{"formula": "Al₀.₇₅Sc₀.₂₅N in the flat-layer P6_3/mmc-type hexagonal structure (planarity imposed), 16.7% of cation sites occupied by Ga", "case": "clamped to the wurtzite phase's (0001) plane at -2% biaxial strain, one quasi-random Al28Sc12Ga8N48 cell", "xc": "r²SCAN+rVV10", "remark": "not checked against measurements", "a-axis lattice constant [Å]": 3.163, "c-axis lattice constant [Å]": 4.692}
{"formula": "wz-AlN alloyed with As at an anion fraction of 4.17%", "case": "stress-free, Al48N46As2 cell", "xc": "DFT (LDA)", "remark": "not checked against measurements", "a-axis lattice constant [Å]": 3.124, "c-axis lattice constant [Å]": 4.998}